DFT results

At the r2SCAN+U level, the (01-12) surface of Sr$_{3}$NiNb$_{2}$O$_{9}$ (strontium nickel niobate) (#164) (terminated by a half-occupied layer of O, with SrNbO beneath) shows a mean in-plane tensile surface stress of 1.3 N/m.
According to r2SCAN meta-GGA, the (001) surface of Bi5Cu4S10 (C2/m) (ending in S over Cu) has a mean in-plane tensile surface stress of 0.2 N/m.
According to r2SCAN meta-GGA, the (4 0 -3) surface of ZnMo$_{2}$Ti$_{6}$ (#12) (ZnMo2Ti6-terminated, with ZnMo2Ti6 beneath) has a mean in-plane tensile surface stress of 1.1 N/m.
At the r2SCAN meta-GGA level, the (01-12) surface of Zn$_{17}$La$_{2}$ (#166) (terminated by a half-occupied layer of Zn, with La beneath) shows a mean in-plane tensile surface stress of 1.0 N/m.